{"compound": "MgMnTi2O6", "space_group": "#146", "method": "HSE06, on the structure from r2SCAN+U, of the electrons alone, at long wavelengths", "birefringence Δn": 0.206, "refr. index": 2.150}
{"compound": "Y3MnO7", "space_group": "C2221", "method": "HSE06, on the structure from r2SCAN, of the electrons alone, at long wavelengths", "birefringence Δn": 0.267, "refr. index": 2.264}
{"compound": "LiNiCoF6", "space_group": "P42nm", "method": "PBEsol+U, on the structure from r2SCAN+U, of the electrons alone, at long wavelengths", "birefringence Δn": 0.016, "refr. index": 1.746}
{"compound": "Sr4Nb2O9", "space_group": "#14", "method": "HSE06, of the electrons alone, at long wavelengths", "birefringence Δn": 0.064, "refr. index": 1.961}
{"compound": "CuPN2", "space_group": "#122", "method": "r2SCANh, of the electrons alone, at long wavelengths", "birefringence Δn": 0.023, "refr. index": 2.362}
{"compound": "PbSnTe2", "space_group": "#166", "method": "r2SCAN, of the electrons alone, at long wavelengths", "birefringence Δn": 0.011, "refr. index": 5.777}
{"compound": "BaGa2GeS6", "space_group": "#1", "method": "r2SCANh, of the electrons alone, at long wavelengths", "birefringence Δn": 0.063, "refr. index": 2.254}
{"compound": "InAlTe3", "space_group": "Cc", "method": "HSEsol, of the electrons alone, at long wavelengths", "birefringence Δn": 0.116, "refr. index": 2.824}
{"compound": "AgZn3GaS5", "space_group": "P1", "method": "HSE06, of the electrons alone, at long wavelengths", "birefringence Δn": 0.025, "refr. index": 2.308}
{"compound": "CdAlSbTe", "space_group": "R3m", "method": "r2SCAN, of the electrons alone, at long wavelengths", "birefringence Δn": 0.060, "refr. index": 3.008}
{"compound": "Ca5Te4Se", "space_group": "#119", "method": "HSEsol, of the electrons alone, at long wavelengths", "birefringence Δn": 0.041, "refr. index": 2.175}
{"compound": "CaLaMgTaO6", "space_group": "#7", "method": "r2SCANh, of the electrons alone, at long wavelengths", "birefringence Δn": 0.025, "refr. index": 1.996}
{"compound": "Ba2Co2AlF11", "space_group": "P32", "method": "HSE06, on the structure from r2SCAN+U, of the electrons alone, at long wavelengths", "birefringence Δn": 0.008, "refr. index": 1.511}
{"compound": "Zn2SiS4", "space_group": "#82", "method": "B3LYP, of the electrons alone, at long wavelengths", "birefringence Δn": 0.028, "refr. index": 2.233}
{"compound": "ZnAlPSe", "space_group": "#160", "method": "HSEsol, of the electrons alone, at long wavelengths", "birefringence Δn": 0.029, "refr. index": 2.592}
{"compound": "La2Be2O5", "space_group": "#15", "method": "r2SCANh, of the electrons alone, at long wavelengths", "birefringence Δn": 0.075, "refr. index": 2.013}
{"compound": "Li2Ta4O11", "space_group": "#167", "method": "r2SCANh, of the electrons alone, at long wavelengths", "birefringence Δn": 0.049, "refr. index": 2.107}
{"compound": "CaNb2O4", "space_group": "Pbcm", "method": "r2SCANh, of the electrons alone, at long wavelengths", "birefringence Δn": 1.146, "refr. index": 2.771}
{"compound": "Ba8Ti3Nb4O24", "space_group": "#156", "method": "r2SCANh, of the electrons alone, at long wavelengths", "birefringence Δn": 0.063, "refr. index": 2.144}
{"compound": "ilmenite-type ZnSnO3", "space_group": "R-3", "method": "r2SCANh, of the electrons alone, at long wavelengths", "birefringence Δn": 0.069, "refr. index": 2.001}
{"compound": "ZrAuIn", "space_group": "#216", "method": "r2SCAN, of the electrons alone, at long wavelengths", "birefringence Δn": 0.000, "refr. index": 4.550}
{"compound": "Ga2TeS2", "space_group": "I41md", "method": "r2SCAN, of the electrons alone, at long wavelengths", "birefringence Δn": 0.084, "refr. index": 2.417}
{"compound": "CsSbS2", "space_group": "#14", "method": "r2SCAN, of the electrons alone, at long wavelengths", "birefringence Δn": 0.427, "refr. index": 2.282}
{"compound": "In2SeS2", "space_group": "#109", "method": "r2SCAN, of the electrons alone, at long wavelengths", "birefringence Δn": 0.056, "refr. index": 2.189}